First-principles data

Crystal	Symmetry	Case	Method	Calculated energy band gap [eV]
triclinic C16H4F6P2Se2	No. 2	-	SCAN0	2.91
Zn2Hg2Se3S	Pm	-	DFT-HSE06	1.04
cubic AgTlVF6	No. 216	-	LDA+U	0.00
tetragonal ordered Hf0.25Zr0.25Ti1.5Mn	No. 139	P = 20 GPa	DFT-r2SCAN	0.00